Simulation summary

- bare TiN(100) versus methylated amorphous SiO2 (a model of SiOCH), with 2.8 Si-CH3 and 1.4 OH per nm², initial uptake of bis(ethylcyclopentadienyl)ruthenium after the inhibitor butylphosphonic acid (100 Pa; a layer with a one-molecule gap in each cell wherever it stays, which leaves SiOCH with none), precursor at 10 Pa: transition-state theory on rev-vdW-DF2//r2SCAN+rVV10 (no better than guessing on published processes) (remark: this method missed its lab check on sticking probabilities; first steps on ideal surfaces, not a film's selectivity; one patch of a glass that a learned potential made; the slab may have a lower form; this approach missed its lab check on selectivity; uptake on SiOCH may be too high; uptake on TiN(100) may be too low) log10 of the uptake rate on TiN(100) over that on SiOCH (250 °C) -47.5, log10 of the uptake rate on TiN(100) over that on SiOCH (350 °C) -40.5